Computed values

| Compound | Symmetry | Case | Method | Remark | Result |
|---|---|---|---|---|---|
| orthorhombic Bi2O5Si | Cmc21, No. 36 | uniaxially strained by -3% along [100] | r2SCAN | without LO-TO splitting | top zone-centre optical mode 1029 1/cm |
| Br4I2Na2Te | I4/m, No. 87 | - | HSE06 | doubtful | harmonic mean of the directional hole effective masses 0.283 m_e |
| Al3AsSb2 | P-4m2 | - | PET-OMAD-S (machine-learned potential) | - | K0 55 GPa |
| LiRhSnZr | F-43m, No. 216 | under biaxial strain of -1.5% in the (001) plane | revTPSS | - | calculated band gap 1.29 eV |